Simulation summary

Formula & Space group & System & Method & Result & experimental value \\
\hline
Sn$_{5}$SiC$_{6}$ & P31m & N-for-C substitution (N$_{C}$) (site 3 of 3), 1 in 18 & PBEsol & substitution energy -0.37 eV & - \\
ZnSe (zinc selenide) & - & (110)-oriented surface, 14.2 Å film & PBE & surface energy 0.31 J/m² & surface energy 0.6 J/m² ((110) face, fracture energy, fracture experiments) \\